| formula | system | method | remark | O 1s binding energy shift in the initial-state approximation, relative to the O mean in the pristine film [eV] | initial-state oxygen 1s core-electron binding energy minus that of the same atom without the defect [eV] |
|---|---|---|---|---|---|
| amorphous form of InGaZnO4 | O atom (bonded to 3 In; 2.87 Å from the defect) at interstitial H (charge -1; as H on metal; nearest metals Ga at 1.7 Å, Zn at 1.8 Å, Ga at 2.9 Å, Zn at 2.9 Å and Ga at 3.2 Å) | r2SCAN | not checked against measurements; a learned potential made the glass; usually not the lowest form at this charge; without the cell's charged background, about 0.2 eV higher per unit of positive charge; with the core hole its sign may differ | -0.05 | 0.06 |